First-principles data

Formula; Space group; Case; Method; Remark; Result
tetragonal AgGa₃As₂Se₂; #115; -1.2% biaxial strain in the (110) plane; PET-MAD-S 1.6+D3(BJ) (machine-learned potential); -; "energy relative to the unstrained cell 1.777 meV/atom; mean in-plane stress, positive in tension -1.017 GPa"
ZnPd2Cu; Fm-3m; +1.6% biaxial strain in the (110) plane, other dimensions held; CHGNet 0.3.0 (machine-learned potential); -; "energy relative to the unstrained cell 6.180 meV/atom; mean in-plane stress, positive in tension 4.213 GPa"
trigonal CaScCu₂Pb₂; #164; +0.5% biaxial strain in the (0001) plane; hybrid DFT (HSE06); doubtful; energy relative to the unstrained cell 0.482 meV/atom
TaNbW2Mo8; P-1; +2.4% biaxial strain in the (100) plane; hybrid DFT (HSE06); doubtful; energy relative to the unstrained cell 24.63 meV/atom
tetragonal PtS; #131; -1.6% biaxial strain in the (110) plane; optB86b-vdW; -; "energy relative to the unstrained cell 4.048 meV/atom; mean in-plane stress, positive in tension -2.137 GPa"
LiNbO2; P63/mmc; +2.4% biaxial strain in the (11-20) plane, other dimensions held; DFT (r2SCAN); -; "energy relative to the unstrained cell 12.20 meV/atom; mean in-plane stress, positive in tension 8.573 GPa"
monoclinic Hf₂ZrS₂Se₄; #12; -1% biaxial strain in the (001) plane; rVV10; -; "energy relative to the unstrained cell 1.184 meV/atom; mean in-plane stress, positive in tension -0.778 GPa"
Zr3S2Se4; R3; -1% uniaxial strain along [0001]; GFN1-xTB (tight binding); doubtful: it relaxed to a cell whose proportions differ from the given one's by over 8%; "energy relative to the unstrained cell 0.350 meV/atom; uniaxial stress, positive in tension -0.469 GPa"